CoRh (No. 187), (11-20) facet, thickness t = 7.9 Å; vdW-DF-cx; electron work function: 4.23 eV